Calculated properties

When Mg2O7P2 (space group P2_1/c) is calculated with PBEsol+U, the calculated smallest direct gap is 5.748 eV. We ran SCAN+rVV10 on AuSe3SrY (space group Cmcm) and found that its calculated smallest direct gap is 1.397 eV. When SiGeO4 (space group Cmmm) is calculated with GW (G0W0@PBE), the calculated smallest direct gap is 5.337 eV. We ran r²SCAN-L on pyrochlore Lu2O7V2 (antiferromagnetic order between adjacent (001) planes) (remark: doubtful: the gap is so narrow that the bands may be crossed or inverted) and found that its calculated smallest direct gap is 0.452 eV. We ran DFT (r2SCAN) on LiZn4As3 (space group R-3m) and found that its calculated smallest direct gap is 0.612 eV. When C3S8 (space group P-1) (at 3 GPa) is calculated with HISS, the calculated smallest direct gap is 2.798 eV. When AsBiRb2Sn2 (space group P3m1) is calculated with SCAN (remark: doubtful: the gap is so narrow that the bands may be crossed or inverted), the calculated smallest direct gap is 0.120 eV. When MgZnSSe (space group Pm) is calculated with DD-r²SCANH, the calculated smallest direct gap is 3.755 eV. When MgZnW2O8 (space group P2) is calculated with WC, the calculated smallest direct gap is 3.184 eV. When AsCF5N2OS2 (space group P2_1/c) is calculated with N12, the calculated smallest direct gap is 2.992 eV. When As2Hf2PdRu (space group I-42d) is calculated with hybrid DFT (HSE06), the calculated smallest direct gap is 0.935 eV. We ran PBE0 on AcLaSeTe3Tl2 (space group C2/m) (-1% equibiaxial strain in (001)) and found that its calculated smallest direct gap is 2.599 eV.